1. S$_{6}$SiW$_{6}$Zn [P-6, #174]: PET-OMAD-S (machine-learned potential) elastic constant C$_{44}$ 12.08 GPa
2. rock salt CNb: DFT (PBE) elastic constant C$_{44}$ 172.3 GPa, Voigt-Reuss-Hill Poisson ratio ν$_{VRH}$ 0.221, polycrystalline P-wave velocity 8.674 km s⁻¹, polycrystalline shear wave velocity 5.189 km s⁻¹, Debye temperature Θ$_{D}$ from the average sound velocity 760.0 K [measured: C44 = 150 GPa (rock salt, single crystal), Poisson's ratio = 0.21 (fcc), Debye temperature = 740 K (NaCl type, from elastic constants)]
3. InLi$_{3}$ [Fm-3m, #225]: DFT (PBE) elastic constant C$_{44}$ 26.58 GPa, Voigt-Reuss-Hill Poisson ratio ν$_{VRH}$ 0.256
4. Ga3P2Sb [P3m1], on the lattice of In3P2Sb: DFT (PBEsol) elastic constant C$_{44}$ 27.07 GPa, Voigt-Reuss-Hill Poisson ratio ν$_{VRH}$ 0.024, polycrystalline P-wave velocity 3.801 km s⁻¹, polycrystalline shear wave velocity 2.655 km s⁻¹, Debye temperature Θ$_{D}$ from the average sound velocity 281.7 K
5. CoCu [P-3m1]: EAM (force field) elastic constant C$_{44}$ 46.13 GPa, Voigt-Reuss-Hill Poisson ratio ν$_{VRH}$ 0.323, polycrystalline P-wave velocity 5.000 km s⁻¹, polycrystalline shear wave velocity 2.555 km s⁻¹, Debye temperature Θ$_{D}$ from the average sound velocity 377.4 K
6. ordered AlTe$_{0.5}$Se$_{0.25}$S$_{0.25}$ [P3m1, #156]: PET-OMat-S+D3(BJ) (machine-learned potential) elastic constant C$_{44}$ 9.10 GPa
7. N$_{2}$SnTi$_{4}$Zn [P-6m2, #187]: PET-OMAD-S (machine-learned potential) elastic constant C$_{44}$ 81.71 GPa
8. Al$_{2}$As$_{5}$B$_{3}$ [R3m, #160]: PET-OMat-S (machine-learned potential) elastic constant C$_{44}$ 47.25 GPa, Voigt-Reuss-Hill Poisson ratio ν$_{VRH}$ 0.241, empirically estimated Vickers hardness 8.599 GPa, polycrystalline P-wave velocity 6.195 km s⁻¹, polycrystalline shear wave velocity 3.619 km s⁻¹, Debye temperature Θ$_{D}$ from the average sound velocity 459.3 K